DFT results

When CsCl-type cadmium monoxide is calculated with Meep, on r2SCAN, the WGP ER (λ = 365 nm) is 9.7 dB and the optical transmission through the wire-grid polarizer (WGP) at 365 nm is 76 %. We ran Meep, on r2SCAN on Sc₅N₄ (R3̄m, no. 166) and found that its WGP ER (λ = 365 nm) is 12.1 dB and its optical transmission through the wire-grid polarizer (WGP) at 365 nm is 76 %. We ran Meep, on r2SCAN on Y6Ir2O (P21/c) and found that its WGP ER (λ = 365 nm) is 22.5 dB and its optical transmission through the wire-grid polarizer (WGP) at 365 nm is 65 %. We ran Meep, on r2SCAN on ZrFeIr (Imma, no. 74) and found that its WGP ER (λ = 365 nm) is 32.8 dB and its optical transmission through the wire-grid polarizer (WGP) at 365 nm is 66 %. We ran Meep, on r2SCAN on ThPd₄ (P4/m, no. 83) and found that its WGP ER (λ = 365 nm) is 36.0 dB and its optical transmission through the wire-grid polarizer (WGP) at 365 nm is 64 %. When Gd₂RuPt (P4/mmm, no. 123) is calculated with Meep, on r2SCAN, the WGP ER (λ = 365 nm) is 28.8 dB and the optical transmission through the wire-grid polarizer (WGP) at 365 nm is 65 %. We ran Meep, on r2SCAN on HfS₅ (Cmcm, no. 63) and found that its WGP ER (λ = 365 nm) is 15.4 dB and its optical transmission through the wire-grid polarizer (WGP) at 365 nm is 65 %. When Ti₂WPd (P4/mmm, no. 123) is calculated with Meep, on r2SCAN, the WGP ER (λ = 365 nm) is 35.3 dB and the optical transmission through the wire-grid polarizer (WGP) at 365 nm is 64 %. When UNi₂Sn₂ (I4/mmm, no. 139) is calculated with Meep, on r2SCAN, the WGP ER (λ = 365 nm) is 27.0 dB and the optical transmission through the wire-grid polarizer (WGP) at 365 nm is 66 %. We ran Meep, on r2SCAN+rVV10 on Fe₁₃Ge₂ (P1̄, no. 2) and found that its WGP ER (λ = 365 nm) is 30.8 dB and its optical transmission through the wire-grid polarizer (WGP) at 365 nm is 66 %. When half-Heusler yttrium platinum bismuth (gap: HSE06, wavelength: 365, period: 100, width: 30, height: 150) is calculated with Meep, on PBEsol, the WGP ER (λ = 365 nm) is 27.1 dB and the optical transmission through the wire-grid polarizer (WGP) at 365 nm is 66 %. When Gd₂ReC₂ (Pnma, no. 62) is calculated with Meep, on r2SCAN, the WGP ER (λ = 365 nm) is 25.1 dB and the optical transmission through the wire-grid polarizer (WGP) at 365 nm is 66 %. When V12CuGe3 (Pmmm) is calculated with Meep, on r2SCAN, the WGP ER (λ = 365 nm) is 33.1 dB and the optical transmission through the wire-grid polarizer (WGP) at 365 nm is 67 %. When Hf4BN3 (Pm-3m) is calculated with Meep, on r2SCAN, the WGP ER (λ = 365 nm) is 14.3 dB and the optical transmission through the wire-grid polarizer (WGP) at 365 nm is 65 %. When LiCu₂O₂ (Pnma, no. 62) (gap: own, wavelength: 365, period: 100, width: 30, height: 150) is calculated with Meep, on r2SCAN with the gap of VASP's r2SCAN+rVV10, the WGP ER (λ = 365 nm) is 14.5 dB and the optical transmission through the wire-grid polarizer (WGP) at 365 nm is 71 %. We ran Meep, on r2SCAN with the gap of HSE06 on LiPr₄IrO₈ (Cmmm, no. 65) and found that its WGP ER (λ = 365 nm) is 1.6 dB and its optical transmission through the wire-grid polarizer (WGP) at 365 nm is 92 %. When Tb₂MgNi₂ (P4/mbm, no. 127) is calculated with Meep, on r2SCAN+rVV10, the WGP ER (λ = 365 nm) is 23.4 dB and the optical transmission through the wire-grid polarizer (WGP) at 365 nm is 68 %. We ran Meep, on r2SCAN with the gap of HSE06 on Y₃RuO₆ (R3̄, no. 148) and found that its WGP ER (λ = 365 nm) is 0.2 dB and its optical transmission through the wire-grid polarizer (WGP) at 365 nm is 96 %. We ran Meep, on r2SCAN on V₆AlSn (Pm3̄, no. 200) and found that its WGP ER (λ = 365 nm) is 32.2 dB and its optical transmission through the wire-grid polarizer (WGP) at 365 nm is 67 %. We ran Meep, on r2SCAN on Mn5Si3-type Zr5Si3 (P63/mcm) and found that its WGP ER (λ = 365 nm) is 26.9 dB and its optical transmission through the wire-grid polarizer (WGP) at 365 nm is 65 %. We ran Meep, on r2SCAN on Ti₂InN (P6₃/mmc, no. 194) and found that its WGP ER (λ = 365 nm) is 25.4 dB and its optical transmission through the wire-grid polarizer (WGP) at 365 nm is 65 %. When Sc₂V₃O₈ (Cmc2₁, no. 36) is calculated with Meep, on r2SCAN with the gap of HSE06, the WGP ER (λ = 365 nm) is 0.4 dB and the optical transmission through the wire-grid polarizer (WGP) at 365 nm is 95 %. We ran Meep, on r2SCAN on Sc2VIr5B2 (P4/mbm) and found that its WGP ER (λ = 365 nm) is 43.2 dB and its optical transmission through the wire-grid polarizer (WGP) at 365 nm is 62 %. We ran Meep, on r2SCAN on MgCu2Si (Fm-3m) and found that its WGP ER (λ = 365 nm) is 29.3 dB and its optical transmission through the wire-grid polarizer (WGP) at 365 nm is 75 %. We ran Meep, on r2SCAN on Zr3Bi (I-4) and found that its WGP ER (λ = 365 nm) is 26.9 dB and its optical transmission through the wire-grid polarizer (WGP) at 365 nm is 65 %. We ran Meep, on r2SCAN on K₂BaMg₂Pb₅ (Immm, no. 71) and found that its WGP ER (λ = 365 nm) is 22.9 dB and its optical transmission through the wire-grid polarizer (WGP) at 365 nm is 67 %. When zirconium sulfocarbide MAX phase (P6₃/mmc, no. 194) (gap: HSE06, wavelength: 365, period: 100, width: 30, height: 150) is calculated with Meep, on PBEsol, the WGP ER (λ = 365 nm) is 22.2 dB and the optical transmission through the wire-grid polarizer (WGP) at 365 nm is 66 %. When HoFeCoGe₂ (I4̄m2, no. 119) is calculated with Meep, on r2SCAN, the WGP ER (λ = 365 nm) is 27.2 dB and the optical transmission through the wire-grid polarizer (WGP) at 365 nm is 65 %. When Hf₂AlC MAX phase (P6₃/mmc, no. 194) is calculated with Meep, on r2SCAN, the WGP ER (λ = 365 nm) is 29.6 dB and the optical transmission through the wire-grid polarizer (WGP) at 365 nm is 65 %. When Zr₅Co₄Ni (P4/mmm, no. 123) is calculated with Meep, on r2SCAN, the WGP ER (λ = 365 nm) is 36.2 dB and the optical transmission through the wire-grid polarizer (WGP) at 365 nm is 64 %. When chalcopyrite ZnGeSb₂ (I4̄2d, no. 122) (gap: G0W0, wavelength: 365, period: 100, width: 30, height: 150) is calculated with Meep, on r2SCAN with the gap of G0W0@r2SCAN, the WGP ER (λ = 365 nm) is 43.6 dB and the optical transmission through the wire-grid polarizer (WGP) at 365 nm is 61 %. When FeCo₃Al₂ (P4/mmm, no. 123) is calculated with Meep, on r2SCAN, the WGP ER (λ = 365 nm) is 26.4 dB and the optical transmission through the wire-grid polarizer (WGP) at 365 nm is 66 %.